First-principles data

TaIr2Cu in I4/mmm, tetragonal, +0.8% isotropic strain within the (001) plane
functional: r²SCAN
lattice parameter along the a axis: 4.044 Å
unit cell dimension c: 7.101 Å
D_calc: 17.99 g/cm^3
nearest-neighbor distance averaged over all atoms: 2.691 Å
d_min(Ir–first shell): 2.691 Å
d_max from Ir to its first coordination shell: 2.859 Å

BaGa2Se4 in Cccm
functional: r²SCAN
lattice parameter along the a axis: 6.300 Å
cell length b: 11.40 Å
unit cell dimension c: 11.46 Å
D_calc: 4.780 g/cm^3
nearest-neighbor distance averaged over all atoms: 2.551 Å
average distance from Ga to its 4 nearest neighbors: 2.425 Å
experimental value: density = 4.78 g/cm³ (SrAl2Se4 type, directly measured density)

FrYSe2 in R-3m, rhombohedral
functional: HSE
lattice parameter along the a axis: 4.261 Å
unit cell dimension c: 25.45 Å
D_calc: 5.850 g/cm^3
nearest-neighbor distance averaged over all atoms: 3.090 Å
d_min(Fr–first shell): 3.655 Å
d_max from Fr to its first coordination shell: 3.655 Å

Zr4ZnGa in I422
functional: r²SCAN
lattice parameter along the a axis: 6.911 Å
unit cell dimension c: 5.058 Å
D_calc: 6.873 g/cm^3
nearest-neighbor distance averaged over all atoms: 2.784 Å

TaCr2 in Fd-3m, +2.25% biaxial strain in the (111) plane
functional: r²SCAN
lattice parameter along the a axis: 6.947 Å
D_calc: 11.31 g/cm^3
nearest-neighbor distance averaged over all atoms: 2.553 Å
d_min(Ta–first shell): 2.819 Å
d_max from Ta to its first coordination shell: 3.033 Å
perpendicular strain ε⊥ along the (111) normal: -2.251 %
experimental value: unstrained TaCr2 (C14, P63/mmc): density = 11.2 g/cm³; unstrained TaCr2 (MgCu2 type (C15), Fd-3m): a = 6.961 Å (low-temperature form, X-ray diffraction)

Ta2NiIrPt2Zn2 in C222, orthorhombic, -1.6% isotropic strain within the (001) plane
functional: r²SCAN
lattice parameter along the a axis: 5.534 Å
cell length b: 7.272 Å
unit cell dimension c: 5.720 Å
D_calc: 16.36 g/cm^3
nearest-neighbor distance averaged over all atoms: 2.678 Å
d_min(Pt–first shell): 2.666 Å

C6Br4O6Ru2 in C2/m, monoclinic, 0.5 GPa
functional: r2SCAN+D3(BJ)
lattice parameter along the a axis: 10.44 Å
cell length b: 7.306 Å
unit cell dimension c: 9.180 Å
D_calc: 3.427 g/cm^3
nearest-neighbor distance averaged over all atoms: 1.538 Å
d_min(Ru–first shell): 1.877 Å

CsAgAsCl6 in C2, monoclinic, [001] axis strained uniaxially by +0.5%
functional: r²SCAN
lattice parameter along the a axis: 7.069 Å
cell length b: 11.43 Å
unit cell dimension c: 7.574 Å
D_calc: 2.874 g/cm^3
nearest-neighbor distance averaged over all atoms: 2.516 Å
d_min(Ag–first shell): 2.449 Å

Cs2SeF2Cl4 in I4/mmm, tetragonal, [110] axis strained uniaxially by +0.75%
functional: r²SCAN
lattice parameter along the a axis: 7.145 Å
unit cell dimension c: 10.28 Å
D_calc: 3.319 g/cm^3
nearest-neighbor distance averaged over all atoms: 2.521 Å
d_min(Se–first shell): 1.915 Å
d_max from Se to its first coordination shell: 1.915 Å

indium antimonide in Cmc21, orthorhombic
functional: r²SCAN
lattice parameter along the a axis: 4.628 Å
cell length b: 8.001 Å
unit cell dimension c: 7.610 Å
D_calc: 5.576 g/cm^3
nearest-neighbor distance averaged over all atoms: 2.836 Å
average distance from Sb to its 4 nearest neighbors: 2.839 Å
experimental value: InSb (cubic, F-43m): density = 5.78 g/cm³

Ga2Al2As3Sb in Cmm2
functional: HSE
lattice parameter along the a axis: 8.206 Å
cell length b: 8.213 Å
unit cell dimension c: 5.800 Å
D_calc: 4.587 g/cm^3
nearest-neighbor distance averaged over all atoms: 2.497 Å
d_min(Sb–first shell): 2.594 Å

La2Pd2PAsO2 in P4mm, tetragonal
functional: GGA-PBEsol
lattice parameter along the a axis: 4.166 Å
unit cell dimension c: 8.159 Å
D_calc: 7.372 g/cm^3
nearest-neighbor distance averaged over all atoms: 2.389 Å

Be4ZrTi in Immm
functional: r²SCAN
lattice parameter along the a axis: 3.725 Å
cell length b: 6.133 Å
unit cell dimension c: 6.568 Å
D_calc: 3.876 g/cm^3
nearest-neighbor distance averaged over all atoms: 2.310 Å
d_min(Ti–first shell): 2.567 Å

Na2SnTeO6 in R3, rhombohedral, [0001] axis strained uniaxially by +2%
functional: r²SCAN
lattice parameter along the a axis: 5.333 Å
unit cell dimension c: 16.11 Å
D_calc: 4.874 g/cm^3
nearest-neighbor distance averaged over all atoms: 2.030 Å
d_min(Te–first shell): 1.931 Å
d_max from Te to its first coordination shell: 1.956 Å

BaPdO3 in P63mc, hexagonal
functional: r²SCAN
lattice parameter along the a axis: 5.720 Å
unit cell dimension c: 5.325 Å
D_calc: 6.421 g/cm^3
nearest-neighbor distance averaged over all atoms: 2.163 Å
d_min(O–first shell): 2.007 Å
d_max from O to its first coordination shell: 2.020 Å

CdSnSe in P3m1, trigonal
functional: GGA-PBEsol
lattice parameter along the a axis: 3.965 Å
unit cell dimension c: 5.481 Å
D_calc: 6.899 g/cm^3
nearest-neighbor distance averaged over all atoms: 2.861 Å
average distance from Cd to its 6 nearest neighbors: 2.937 Å